DFT results

At the GGA-PBEsol level, In substituting for Si in B20 NiSi (P213) (1 in 16) (remark: doubtful: the average over energy may be far from the value at the Fermi level itself, and can even change the other way) shows a density of electronic states g(E) within roughly 0.4 eV on either side of the Fermi level of 0.350 states/eV per atom.
At the r²SCAN level, a neutral cobalt vacancy (VCo) (next to 6 Co, 7 Ga and 1 Sn) in Co4Ga3Sn (R-3m, No. 166) (32-atom simulation cell, with respect to the elemental phases) (remark: doubtful) shows an energy of formation of 0.01 eV.
According to HSE, the (10-10) surface plane of HfMo2N3 (P6322, No. 182) (13.0-Å-thick slab) (remark: doubtful: it includes the strain energy of another functional's geometry) has a γ_surf of 2.45 J/m2.
According to HISS, the (11-20) surface plane of alpha-Ga2O3 (10.0-Å-thick slab) has an ionization potential of 8.91 eV.
According to PET-OMat-S (machine-learned potential), Pt2Te2Se5S3 (P1) (remark: doubtful: it includes the strain energy of another functional's geometry) has an enthalpy of mixing ΔH_mix from the C2/m end members PtTeSe4 and PtTeS4 of 1.993 meV/atom.
At the HISS level, the (110) surface plane of Cd2ZnSSe2 (Cmc21, No. 36) (12.4-Å-thick slab) shows a calculated direct gap Eg,dir of 2.229 eV.
According to GGA-PBEsol, Nb5Si3 (I4/mcm, No. 140) has a density of electronic states g(E) within roughly 0.4 eV on either side of the Fermi level of 0.428 states/eV per atom.
According to r²SCAN, LaPtAu3 (Imm2, No. 44) has an atomic volume of 21.1 Å³ per atom.
At the vdW-DF3-opt1 level, SrZnSbF (P4/nmm) shows a calculated HOMO-LUMO gap of 0.000 eV.
According to HSEsol, the (110) surface plane of Mn2Fe3Pt2Ni3 (P4mm, No. 99) (5.5-Å-thick slab) (remark: not the ground state; doubtful: it includes the strain energy of another functional's geometry) has a γ_surf of 2.06 J/m2.
According to r²SCAN, the (10-11) surface plane of Ta7Fe6 (R-3m, No. 166) (12.5-Å-thick slab) has a calculated electronic band gap of 0.00 eV.
At the r²SCAN level, an iodine atom occupying a tellurium lattice site (ITe) (site 3 of 4) in TiMo3Te8 (Pmm2, No. 25) (substituted fraction x = 1/16) shows a density of electronic states g(E) within roughly 0.4 eV on either side of the Fermi level of 0.343 states/eV per atom.
At the GGA-PBEsol level, a rhenium atom occupying a cadmium lattice site (ReCd) in hawleyite (CdS) (substituted fraction x = 1/16) shows a substitutional energy of 4.11 eV.
At the GGA-PBEsol level, the (110) surface plane of Ca3CuN2O (P4/mmm, No. 123) (9.8-Å-thick slab) shows a density of electronic states g(E) within roughly 0.2 eV on either side of the Fermi level of 0.584 states/eV per atom.
According to r²SCAN, a neutral In vacancy (12-fold site) in CaPt2In7 (I4/mmm) (30-atom cell) has a density of electronic states g(E) within roughly 0.4 eV on either side of the Fermi level of 0.407 states/eV per atom.
According to TM, Al substituting for B in W2FeB2 (P4/mbm) (1 in 12) (remark: doubtful: it includes the strain energy of another functional's geometry) has a substitutional energy of 3.17 eV.
At the DFT-LDA level, the (110) surface of Pb3SnSe4 (P4/mmm) (6.1 Å film) shows an ionization potential of 4.62 eV.
According to r2SCAN+SOC, LuPd4 (I4/m) (remark: doubtful: it includes the strain energy of another functional's geometry) has a heat of formation of -0.69 eV per atom.
According to HSE, the (11-20) surface plane of RbK2Bi (P-6m2, No. 187) (6.2-Å-thick slab) has a calculated electronic band gap of 0.38 eV.
At the HISS+SOC level, the (100) surface of Na2TlPO4 (I-42m) (5.6 Å film) shows an ionization potential of 6.98 eV.
According to N12-SX, a slab model of the (100) surface of BaCuSF (roughly 8 Å in thickness, outermost F sites occupied by Cl) has an ionization potential of 5.06 eV.
At the GGA-PBEsol level, ZrCo2Ni4 (I4/mmm, No. 139) shows a net magnetic moment μ of 0.53 Bohr magnetons per atom.
According to HSEsol, V4Co3Ru (Im-3m, No. 229) has a density of electronic states g(E) within roughly 0.4 eV on either side of the Fermi level of 0.427 states/eV per atom, a spin polarization near the Fermi level of 67.52 % and a largest atomic spin magnetic moment of 1.786 μB.
According to HSE, the (11-20) surface plane of Pd3Ge4 (R-3m, No. 166) (9.8-Å-thick slab) (remark: doubtful: it includes the strain energy of another functional's geometry) has a γ_surf of 0.92 J/m2.